- PbMg2Cl6 (space group P-31m): HSEsol net magnetic moment μ 0.00 Bohr magnetons per atom
- Pr4Mn3GeO12 (space group P-1): HSE06 (remark: 4f moments left out) net magnetic moment μ 0.65 Bohr magnetons per atom